compound; symmetry; case; theory; result
Cd3SeTe2; #8; Cm-ordered, unlike-pair fraction 44%; Stillinger-Weber (force field); energy relative to the Cm order with 39% unlike pairs 1.835 meV/atom
LaCo2B2; #139; -; SevenNet-l3i5 (machine-learned potential); volume 13.3 Å³ per atom